First-principles data

With rev-vdW-DF2, we obtain for full-Heusler LiRh2Si a theoretical energy band gap of 0.00 eV.